Calculated properties

DFT-PBEsol predicts that intermetallic MgLuCu2 (Fm-3m) has an elastic constant C44 of 38.08 GPa, a Poisson's ratio (Hill average) of 0.330, a longitudinal speed of sound in a polycrystal of 3.954 km/s, a transverse speed of sound in a polycrystal of 1.991 km/s and an elastic Debye temperature of 259.3 K. MACE-MPA-0 (machine-learned potential) predicts that ordered HgS0.25Se0.25Te0.5 (R3m) (on the lattice of Cd4SSeTe2) has a lowest optical phonon at the zone centre (negative if imaginary) of 20.07 cm⁻¹. MACE-MPA-0 (machine-learned potential) gives Mg2Sc6N (Fm-3m) a bulk modulus of 64 GPa. MS0 gives HfZr3O8 (I-42m) a formation energy of -3.69 eV per atom.